crystal & space group & case & method & remark & defect formation energy of the +1 charge state for EF at the valence band edge [eV] & defect formation energy of the 0 charge state for EF at the valence band edge [eV] & defect formation energy of the -1 charge state for EF at the valence band edge [eV] \\
\hline
CuBeGaSe3 & Cm & Si on Ga's site, in the growth that favours it most & r2SCAN with HSE06 band edges & further charges may be stable & 0.18 & 1.51 & 2.76 \\